Calculated properties

formula	space group	functional	result
Li4Ca3Si2N6	C2/m	HISS	theoretical band gap by HISS 4.19 eV; theoretical excess of the least direct gap over the band gap by HISS 0.08 eV
AgZn2BSe4	I-42m	r²SCAN	volume 20.9 Å³/atom
Ti4TaNbO13	P2/m	r²SCAN	density 4.63 g/cm³; energy above competing phases 20 meV/atom; cohesive energy 6.87 eV/atom
YMnGe	P-62m	r²SCAN	shear modulus 56 GPa; Young's modulus 136 GPa
(11-20) Zn4InAsSe4 surface	R3m	r2SCAN+rVV10	ionization energy 5.54 eV
AgHgTeI	P2_12_12_1	r2SCAN+rVV10	net moment 0.00 μB/atom
Cs12Ag5BiAuTa5Te22Se2	C2	r2SCAN+rVV10	shear modulus 5 GPa; Young's modulus 14 GPa
La3OsIr2In3	P-62m	r²SCAN	bulk modulus 101 GPa